DFT results

monoclinic HfO2 (P21/c), Ba on Hf's site next to interstitial H, charge 0, spin 1/2, about C1 symmetry, nucleus: Ba with 8 O at 2.39 to 3.22 Å and 1 H at 2.95 Å, part of the defect, 4.43 Å from the atom with the most spin; PBEsol on HSE06 geometries (remark: this charge is never the stable one); ¹³⁷Ba nuclear quadrupole coupling constant -124 MHz; net unpaired spin inside the atomic Voronoi polyhedron 0.027 electrons